Simulation summary

HfO2 with the monoclinic P21/c structure and dual cation substitution by Al (3.12%) and Ta (3.12%), zero stress, one Hf30AlTaO64 special quasirandom structure (SQS) | HSE06 (remark: not checked against measurements) | calculated energy gap (counting any defect levels) 5.27 eV
amorphous Ga-Zn oxide (Ga:Zn = 5:1), H atom (nearest O at 0.989 and 2.92 Å; its O has Ga at 1.90 Å (which has 5 O), Ga at 1.96 Å (4 O)) at an O vacancy holding two H (charge +1; as one H on metal and a hydroxyl; the missing O was bonded to 3 Ga; nearest metals Ga at 1.8 Å, Ga at 1.9 Å, Ga at 2.3 Å, Zn at 2.8 Å and Ga at 3.0 Å) | r²SCAN (remark: not checked against measurements; a learned potential made the glass; this form is never the stable one in HSE06) | one-third of the trace of the ¹H hyperfine tensor -10.9 MHz | principal hyperfine parameter Aii of ¹H (smallest in magnitude) -31.3 MHz | intermediate-magnitude principal value of the ¹H hyperfine tensor 33.5 MHz | A_max(¹H) (hyperfine principal value of largest magnitude) -35.0 MHz
gas-phase dissociative ionization e⁻ + MeNH2 → CH2NH2 + H⁺ + 2 e⁻, parent molecule: methylamine | PBE0-D3(BJ)//ωB97X-D3(BJ) | thermochemical threshold at 0 K 17.39 eV
GeBr4 adsorbed on the α-cristobalite SiO2 (101) surface (4.9 single silanols nm⁻²), not dissociated, surface concentration 0.61E14 cm-2 | HSE06-D3//r2SCAN+rVV10 (remark: the same calculation in r2SCAN+rVV10 missed its lab check) | energy of adsorption, negative when adsorption is favorable -0.68 eV
gaseous MoH2F4, name: tetrafluorodihydridomolybdenum | binary-encounter-Bethe (BEB) theory on Hartree-Fock orbitals with an ωB97M-V threshold (remark: not checked against measurements; Hartree-Fock's electronic state may differ from DFT's) | maximum of the total ionization cross section σ_ion(E) for electron collisions 8.04 Å² | position of the maximum in the electron ionisation cross-section 116 eV
short-circuited RhAl(110)/HfO2(001)/RhAl(110) capacitor with a ferroelectric Pca2_1 film, 8 cation planes thick, CsCl-type RhAl strained to fit the film, abrupt single-domain model, polarization counted from cubic fluorite, at the interface that the polarization points toward | r2SCAN+rVV10 (remark: not checked against measurements) | areal density of contacts between hafnium in the film and rhodium in the electrode 14.0 per nm² | length of the shortest contact between hafnium in the film and rhodium in the electrode 2.75 angstrom | avg. contact length, film Hf to electrode Rh 3.14 angstrom | areal density of contacts between hafnium in the film and aluminum in the electrode 14.0 per nm² | length of the shortest contact between hafnium in the film and aluminum in the electrode 2.92 angstrom | avg. contact length, film Hf to electrode Al 3.14 angstrom
bare Re(0001), surface Re atom (bonded to 9 Re; level with the surface's top heavy atom; one of 16 alike) | RPBE ΔSCF on r2SCAN+rVV10 geometries | rhenium 4f7/2 electron binding energy below the Fermi level after calibration against a single experimental peak 40.20 eV | Re 4f7/2 core-level shift with respect to the substrate line -0.24 eV
monoclinic HfO2 (space group P21/c), vanadium (V, which isn't a vacancy) on Hf's site, net spin 1 μB at charge +2 and 0 μB at charge +1 | DD-r2SCAN (remark: the same atoms are lower as another defect) | ΔQ (+2/+1) 3.20 amu^½ Å | max. atomic displacement, +2/+1 0.19 angstrom
gas-phase dissociation Cu(OAc)2⁻ (rearranged) → Cu(OAc)⁻ (rearranged) + OAc | ωB97M-V//ωB97X-D3(BJ) (remark: not checked against measurements; the double hybrid and the other functionals disagree) | ΔE_diss(0 K) 5.05 eV
bixbyite In2O3, Au-on-In substitution, +2 charge state on the S6 indium site, excluding phonon scattering by free carriers | r2SCAN + T-matrix and Boltzmann transport (remark: this method missed its lab check on dopants that give free carriers; the defect's scattering is probably a little low) | defect concentration for a 10% reduction in lattice thermal conductivity at room temperature 1.1e+20 per cm³
anatase TiO2 co-doped with 1 Y and 1 Ta on Ti sites per 8 formula units, lowest-energy config. found, stress σ = 0 | GGA-PBEsol (remark: the same calculation in r2SCAN+rVV10 missed its lab check; these methods wrongly put other TiO2 phases below rutile) | energy relative to rutile -66.6 meV per formula unit
underdense amorphous InGaZnO4 of density 5.24 g/cm³, Ga atom (bonded to 4 O at 1.81 to 1.89 Å) (the lower in coupling of 2 such), pristine structure from quench run 2 | r²SCAN (remark: such values missed their lab check; a learned potential made the glass) | ⁷¹Ga quadrupolar coupling constant C_Q -9.0 MHz | asymmetry ηQ of the quadrupole coupling tensor 0.89